[DFT-HSE06] orthorhombic RhGeO4 [Cmmm]: Debye characteristic temperature from elastic data = 653.8 K
[DFT-PBEsol] RhIn2 [Fm-3m] (remark: without LO-TO splitting): maximum zone-center phonon frequency (no LO-TO splitting) = 168 cm^-1